DFT results

compound  space group  method  bulk modulus K [GPa]
ZnTiN2  I-42d  PBEsol  172